Compound & Theory & Remark & Total-energy difference E − E_P42/nmc [meV atom⁻¹] \\
\hline
monoclinic zirconia & rigid-ion Morse (force field) & doubtful & -12.64 \\